- Al4B6O15 (space group R3), (40-41) surface: r²SCAN+rVV10 (remark: may be polar) surface energy σ 1.6 J m⁻²
- PdCu8 (space group I4/mmm): DFT-r2SCAN e-ph-limited resistivity at 300 K, minimised over current direction 2.28 micro-ohm cm